N$_8$ReSc$_4$Ti$_3$ (space group R$\bar{3}$m)
functional: r2SCAN meta-GGA
crystallographic density D$_x$: 6.28 g/cm3
energy relative to the most stable decomposition products: 43 meV atom⁻¹
E$_{coh}$ per atom: 6.55 eV per atom
density of states at the Fermi energy: 0.30 per eV per atom